First-principles data

crystal	case	functional	remark	⟨Z*_aa⟩ of Mg [e]	mean Born charge of magnesium in the b direction [e]	mean Mg Born charge Z* parallel to the c axis [e]	⟨Z*_aa⟩ of O [e]	mean Born charge of oxygen in the b direction [e]	mean O Born charge Z* parallel to the c axis [e]
NaCl-type MgO	biaxially strained (001) film, ε = -2%, space group I4/mmm, pseudo-cubic frame with a ≤ b	PBEsol on r2SCAN+rVV10 geometries	not checked against measurements	1.94	1.94	1.97	-1.94	-1.94	-1.97